DFT results

| Formula | Space group | System | observed | Functional | Remark | Result |
|---|---|---|---|---|---|---|
| trigonal Nb2V4O9 | P-3c1 | - | - | r²SCAN+U | - | energy of formation -2.61 eV per atom |
| orthorhombic La3CuAs2Te2(010) surface | Fdd2 | - | - | r²SCAN | - | surface energy 0.78 J/m² |
| triclinic Au2SbAsTe2 | P1 | - | - | r²SCAN+rVV10 | without scattering by electrons; metallic, and in good metals electrons carry most of the heat; the lattice part leaves out scattering by electrons, so may be too high | lattice thermal conductivity along a at 300 K by the Boltzmann equation in r2SCAN 4.05 W/(m K); lattice thermal conductivity along b at 300 K by the Boltzmann equation in r2SCAN 1.96 W/(m K); lattice thermal conductivity along c at 300 K by the Boltzmann equation in r2SCAN 3.65 W/(m K); mean lattice thermal conductivity with one isotope of each element at 300 K by the Boltzmann equation in r2SCAN 3.09 W/(m K); lattice thermal conductivity in its best direction at 300 K by the Boltzmann equation in r2SCAN 4.95 W/(m K) |
| rhombohedral YBiO3 | R3c | - | - | r²SCAN | - | volume 15.9 Å³ per atom |
| tetragonal Ag2ZnSiTe4 | I-4 | temperature: 300 | - | derived from AMSET without the carriers' screening of phonons (r²SCAN's bands fitted to HSE06's, with spin-orbit coupling), and from the phonons' Boltzmann equation (r²SCAN+rVV10) | - | peak figure of merit with electrons at 300 K for the calculated lattice 0.28 |
| rhombohedral Y2AsTe | R-3m | - | - | G₀W₀@r²SCAN | - | lifetime of electrons at 2 eV by G0W0 5.5 fs; inelastic mean free path of electrons at 2 eV by G0W0 2.3 nm; inelastic mean free path of electrons at 5 eV by G0W0 0.9 nm; lifetime of holes at 2 eV by G0W0 22.8 fs; inelastic mean free path of holes at 2 eV by G0W0 10.3 nm |
| orthorhombic HgCl2 | Pnnm | - | HgCl2 (Pnma): band gap = 4.4 eV | HSE06 | - | calculated least direct gap 3.95 eV |
| orthorhombic GaSbTe | Pnma | temperature: 600, bands: hse06, carriers: electrons, doping: 19 | - | AMSET without the carriers' screening of phonons (r²SCAN's bands fitted to HSE06's, with spin-orbit coupling) | - | mobility of electrons at 600 K by AMSET 137 cm²/(V s); mobility of electrons at 600 K by AMSET along the second-best axis 103 cm²/(V s); share of polar phonons in the pure crystal's scattering of electrons at 600 K 76 %; rate at which polar phonons scatter electrons in the pure crystal at 600 K 35.3 per ps; mobility with 10¹⁹ electrons per cm³ at 600 K by AMSET 97 cm²/(V s); conductivity with 10¹⁹ electrons per cm³ at 600 K by AMSET 155 S/cm |
| SrWO4 | I41/amd | - | - | HSE06 | - | calculated band gap 6.13 eV |
| CeS | Fm-3m | - | density = 5.98 g/cm³ (cubic, theoretical density), cohesive energy = 288.83 kcal/mol, or 6.2624 eV per atom | r²SCAN | - | density 5.84 g/cm³; energy above competing phases -193 meV/atom; cohesive energy 5.81 eV/atom; states at Fermi level 0.85 per eV per atom |
| SrAu2Sn2 | I4/mmm | - | - | r²SCAN | - | net moment 0.00 μB per atom |
| tetragonal KCu2SiS2F3(102) surface | P-4 | - | - | r²SCAN | - | surface energy 0.28 J/m² |